Calculated properties

CsCl-type AgLi (space group Pm-3m)
functional: DFT-PBE
remark: doubtful
average band velocity magnitude at E_F: 8.930 10⁵ m/s

hcp Re (space group P63/mmc), -2.4% biaxial strain in the (0001) plane
functional: DFT-r2SCAN
remark: doubtful
average band velocity magnitude at E_F: 6.039 10⁵ m/s